First-principles data

According to MACE-MPA-0 (machine-learned potential), La2Cu2AlInGa4 in Pmm2 has a volume of 20.3 Å³/atom.
At the r²SCAN level, Cu7Ru intermetallic in Fm-3m shows a theoretical band gap of 0.00 eV.
According to SevenNet-l3i5 (machine-learned potential), BeCd3Se2Te2 in Pmm2 has a volume of 29.5 Å³/atom.
At the r²SCAN level, the hafnium niobium tungsten nitride HfNb5WN7 in I4mm shows a volume of 10.8 Å³/atom.
At the PET-OMAD-S (machine-learned potential) level, Hf4TeSe3 in C2 (-0.8% biaxial strain in the (010) plane) shows an energy relative to the unstrained cell of 1.897 meV/atom and a mean in-plane stress, positive in tension of -1.902 GPa.
According to r²SCAN, In2B4P3Sb3 in P3m1 has a formation energy of 0.13 eV/atom.
According to r²SCAN, LiGeNO in Pmmn (remark: doubtful) has a hole mass (harmonic mean over directions) of 0.762 m_e.
At the AM05 level, Ir5Co intermetallic in Amm2 (spins 90° spiral) (remark: doubtful) shows an energy relative to the parallel start of 5.150 meV per Co atom.
According to SevenNet-l3i5+D3(BJ) (machine-learned potential), CS2 in Pa-3 (-0.8% biaxial strain in the (001) plane) has a volume of 25.8 Å³/atom.
At the r²SCAN level, Ta2CoCuAl4 intermetallic in R-3m shows a density of 8.450 g/cm³, a mean distance to the nearest neighbour of 2.508 Å, a lattice constant a of 4.418 Å, a lattice constant c of 20.66 Å and a mean distance from the Ta site to its 14 nearest neighbours of 2.864 Å.
According to PET-MAD-S 1.6 (machine-learned potential), the cesium rhodium fluoride Cs3RhF6 in C2/m has a volume of 21.3 Å³/atom.
At the HSE06 level, La2PdNiPb2 intermetallic in P-6m2 shows a volume of 24.9 Å³/atom.
At the HSE06 level, the rubidium magnesium calcium fluoride Rb2MgCaF6 in Fm-3m shows a theoretical smallest direct gap of 9.154 eV.
According to MS0, the iron germanide Fe9Ge in C2/m (+2.4% uniaxial strain along [001]) has a density of states within about 0.2 eV of the Fermi level of 0.615 states/eV per atom, a spin polarisation near the Fermi level of 9.10 % and a largest spin moment on one atom of 2.413 μB.
At the r²SCAN level, Rb2CdGeSe4 in I-4 (+4.5% shear strain between [100] and [001]) shows a mean electron effective mass of 0.33 m_e.
According to r²SCAN, Ti4Mo3 in C2/m has a formation energy of -0.11 eV/atom.